First-principles data

## Yb$_2$LiF$_7$ (space group Cmm2)
r2SCAN results
shortest Li–F bond length: 1.98 Å
shortest Yb–F bond length: 2.11 Å

## Zn$_5$MgSr$_{12}$ (space group Immm)
r2SCAN results
shortest Zn–Zn bond length: 2.56 Å
shortest Sr–Zn bond length: 3.28 Å
shortest Sr–Mg bond length: 3.76 Å